According to r2SCAN on HSE06 geometries, Hf at the La position paired with F at the O position in A-type La2O3 (charge -1, spin 1/2, on the O site with 6 La at a mean 2.73 Å, about C1 symmetry, nucleus: La with 7 O at 2.32 to 2.73 Å, 3.85 Å from the atom with the most spin) (remark: the cell is far too small for this state; the isotropic part lacks core polarization) has a ¹³⁹La isotropic hyperfine coupling constant of 24.0 MHz and an anisotropic HF constant b of ¹³⁹La (defined by A∥ = a + 2b) of -0.42 MHz.